Computed values

Q: What does WC give for the (100) surface of SrPd4In6 in I-42m (10.5 Å film) (remark: doubtful: it includes the strain energy of another functional's geometry)?
A: The surface energy is 1.26 J/m².

Q: What does r²SCAN give for the (110) surface of CuGaGe in F-43m (10.2 Å film)?
A: The surface energy is 0.89 J/m².